Calculated properties

With MACE-MPA-0 (machine-learned potential), we obtain for CuO$_2$Zn (P$\bar{4}$m2) a volume of 12 Å³ per atom.
Calculations on Ga$_2$InLuO$_6$ (P$\bar{3}$m1) (biaxial ε$_∥$ = -2%, (0001) plane) with DFT-PBEsol yield an energy relative to the unstrained cell of 8.616 meV/atom and a mean in-plane stress, positive in tension of -6.029 GPa.
Calculations on HfO$_6$RuSn$_2$ (Fm$\bar{3}$m) with DFT-PBEsol (remark: doubtful) yield a magnetic moment of 0.2 μB per atom.
Calculations on scheelite GeHfO$_4$ (5 GPa) with DFT (r2SCAN) yield a change in volume of -1.974 %.